When a free-standing (001) film of 6 cation layers cut from monoclinic (P21/c) ZrO2 (2×1 cell, bare, doped with 1 Si for Zr per 54 Å² cell, dopants in the outermost cation layer) is calculated with LDA on r2SCAN+rVV10 geometries (remark: the same calculation in r2SCAN+rVV10 missed its lab check; the doped film is only metastable with the dopants in the middle), the segregation energy from the film's middle (negative if favorable) is -2.038 eV per Si.